## hexagonal close-packed Rh, external pressure of 1.5 GPa
r2SCAN results
unit-cell parameter a: 2.702 angstrom
cell length c: 4.347 angstrom
crystal density: 12.44 g cm⁻³
average distance from each atom to its closest neighbor: 2.675 angstrom
shortest Rh–neighbor distance in the first coordination shell: 2.675 angstrom
longest Rh bond length in the first coordination shell: 2.702 angstrom
experiment: Rh (Fm-3m) at ambient pressure: density 12.44 g/cm³ (298 K)

## Y2Sc2InN5 (I4/mmm), +0.5% biaxial strain in the (001) plane
PBE results
lattice strain perpendicular to the (001) planes: -0.306 %

## ordered AlP₀.₅As₀.₅ (No. 160)
r2SCAN results
heat of formation: -0.69 eV/atom

## BaO (Fm-3m), on the lattice of SrO
PBEsol results
remark: doubtful
ε_∞ (isotropic average): 4.614
long-wavelength index of refraction (isotropic average): 2.148
experiment: unstrained BaO (rock-salt, Fm-3m): electronic permittivity 3.8, refractive index 1.98 (at 589 nm)

## SiO2 (P6422), -0.8% biaxial strain in the (0001) plane
r2SCAN results
unit-cell parameter a: 5.019 angstrom
cell length c: 5.593 angstrom
crystal density: 2.453 g cm⁻³
average distance from each atom to its closest neighbor: 1.606 angstrom
shortest O–neighbor distance in the first coordination shell: 1.606 angstrom
longest O bond length in the first coordination shell: 1.606 angstrom
experiment: unstrained SiO2 (β-quartz (high temperature), P6222): a = 4.999, c = 5.457 Å (high-temperature phase); unstrained SiO2 (β-quartz, P6222): density 2.53 g/cm³

## Hf₂WC₃ (No. 139)
PBEsol results
V/N: 11.4 Å3/atom

## Sc4Ir7Co (C2/m)
RPBE results
electronic density of states near the Fermi level (within about 0.4 eV): 0.834 states/eV per atom

## 8H-ZnS (P63mc)
PBEsol results
CBM effective mass: 0.17 m₀
experiment: ZnS (phase not stated): electron mass 0.28 m_e (at Γ)

## Cd₂ZnTe₃ (No. 119), [001] axis strained by -3%, remaining dimensions unchanged
HSE06@PBE results
calculated band gap: 1.73 eV

## CeGa₂ (No. 191)
PBEsol results
Fermi velocity averaged over the Fermi surface: 1.083 10⁵ m/s
largest local magnetic moment (spin contribution): 0.449 Bohr magnetons

## In₂NAs (No. 156), +1.5% (0001) biaxial strain, out-of-plane dimension fixed
PET-OMat-S (machine-learned potential) results
strain energy E_s: 4.294 meV/atom
⟨σ_∥⟩ (tension positive): 1.994 GPa

## MoAl₅ (No. 182), [0001] axis strained by +2%, remaining dimensions unchanged
vdW-DF-C09 results
calculated band gap: 0.00 eV

## B2 CuZr, +0.8% uniaxial deformation along [110]
r2SCAN results
remark: doubtful
net magnetization: 0.00 Bohr magnetons per atom

## LiBrF₆ (No. 148)
vdW-DF-C09 results
remark: doubtful: it relaxed to a cell whose proportions differ from the given one's by over 8%
C44: 7.59 GPa

## ZnSnO₃ (No. 155)
PBE+D3(BJ) results
C13: 92.92 GPa
C33: 225.9 GPa
C44: 49.17 GPa
Hill-averaged Poisson ratio: 0.342
isotropic aggregate V_P: 5.832 km s⁻¹
S-wave velocity of the polycrystalline material: 2.855 km s⁻¹

## ordered SnGe₀.₅Si₀.₅O₃ (No. 146)
MACE-MPA-0 (machine-learned potential) results
G_H: 24.70 GPa
VRH Young's modulus: 63.42 GPa
C11: 178.1 GPa
C12: 59.14 GPa
C13: 13.57 GPa
C33: 40.04 GPa